Crystal; Space group; Functional; Remark; Result
NiCu4Al5; No. 123; OFR2; doubtful: it includes the strain energy of another functional's geometry; ΔH_f -0.28 eV atom⁻¹
MgSc2Hf; No. 123; SevenNet-0 (machine-learned potential); -; "elastic tensor component C44 15.38 GPa; Poisson's ratio from the Hill-averaged bulk and shear moduli 0.415; longitudinal sound velocity v_l (polycrystalline) 3.762 km/s; v_t (polycrystal) 1.436 km/s; elastic Debye temperature θ_D 169.4 K"